Computed values

AuIn, slab model of the (110) surface, ≈8-Å-thick layer
functional: PBEsol
density of states within about 0.2 eV of the Fermi energy: 0.295 states/eV per atom